Computed values

r2SCAN meta-GGA gives tetragonal CoNiTe2O2 [P4mm] (-1.2% biaxial strain in the (001) plane) (remark: doubtful) a cell volume per atom of 18.0 Å³ per atom.

PET-OMat-S+D3(BJ) (machine-learned potential) predicts that trigonal Hg3Ga3Te2SeI3 [P31m] has a cell volume per atom of 31.7 Å³ per atom.